Calculated properties

a calculation of effective masses (r2SCAN on HSE06's structure, without spin-orbit coupling) gives HfZr₂N₄ (No. 62) a ⟨m_h*⟩ of 0.85 mₑ, a m_h* along the lightest direction of 0.60 mₑ, a hole effective mass in the heaviest direction of 1.82 mₑ, a hole DOS mass of 0.84 mₑ, an energy separation between the highest and second-highest valence bands at the VBM k-point of 0.36 eV and a minimum energy spacing between the highest and second-highest valence bands near the band edge of 0.20 eV.
the study of a defect (r2SCAN+rVV10, against HSE06's band edges) predicts that Mn on Sn's site in MgZnSn2As4 (I-4) has a formation energy of the defect with the Fermi level at mid-gap, under growth conditions that favour it of 1.32 eV and a defect formation energy E_f (most stable site, E_F at mid-gap, growth conditions favoring the defect) of 1.31 eV.
r2SCAN meta-GGA predicts that Al2IrO6 (P42/mnm) has a net spin moment of 0.00 Bohr magnetons per atom.
r2SCAN meta-GGA predicts that NaTeF₅ (No. 62) has a formation energy of -2.54 eV per atom.
r2SCAN+rVV10 gives the (001) surface of AgIn2AsTe2 (I-4m2) an EA (semi-local DFT) of 4.73 eV and an E_vac − E_VBM (semilocal DFT) of 4.85 eV.
DFT-LDA gives HfTa₃C₂ (No. 164) a calculated band gap of 0.00 eV.
r2SCAN+U predicts that Sr₁₅Ni₁₆ZrO₄₈ (No. 1) has a theoretical density of 5.37 g/cc and a signed distance to the hull of all other phases (positive above) of 45 meV/atom.
HSE06 (on a learned potential's structures, which DFT didn't relax again where its forces were small, with any size correction from that potential's own relaxations, and in HSE06's lattice) gives Ca2Ge7O16 (P-4b2) an E_m (Cu_i, lowest-barrier path, HSE06) of 1.969 eV.
DFT (PBEsol) predicts that a Ti₃MoIr(0 1 0) slab (No. 63) has a WF of 3.65 eV.
r2SCAN meta-GGA gives Pd₅GaAl₂ (No. 65) a theoretical density of 9.46 g/cc, a signed distance to the hull of all other phases (positive above) of 23 meV/atom, a cohesive energy E_c of 4.58 eV per atom and a Fermi-level density of states of 0.34 per eV per atom.
r2SCAN+D4 predicts that a Te₂O₃F₂(1 1̄ 0) slab (No. 2) has a surface formation energy of 0.30 J/m².
r2SCAN+U gives V3MoO6 (R3) a V/N of 10.6 Å3/atom.